Crystal  Case  Method  Remark  Result
amorphous SiO2 surface bearing 4.1 OH groups per nm²  reaction [C2H3O2]* + Ru(EtCp)2 → EtCp* + [C2H3O2]Ru(EtCp) (Ru(EtCp)2 = bis(ethylcyclopentadienyl)ruthenium) at a full inhibitor layer of acetic acid (bound by AcOH + OH* → C2H3O2* + H2O; 3.4 per nm²), less one molecule per cell,, A = 1.45 nm² per cell  ωB97M-V//r2SCAN+rVV10  not checked against measurements; from a constrained structure, not a true saddle; one patch of a glass that a learned potential made; the slab has a lower form  transition-state energy referenced to the reactants at infinite separation 2.32 eV; E_TS − E_IS, with the adsorbed state as initial state (IS) 3.17 eV
organosilica glass (SiCOH) with Si:CH3 = 3:2 (model composition Si27C18O45H54)  reaction Si-CH3 + NH3 → Si-NH2 + CH4 of one molecule with one Si-CH3 bond, for one representative 1.84 Å Si–C bond, attacked Si coordinated by 3 O and 1 C, leaving C by 3 H and 1 Si, at 109°, 111° and 113° to the breaking bond  r2SCAN on r2SCAN+rVV10 geometries  not checked against measurements; the glass is a bond-switching model  relative energy ΔE of the reactant complex (free gas + empty glass = 0) -0.11 eV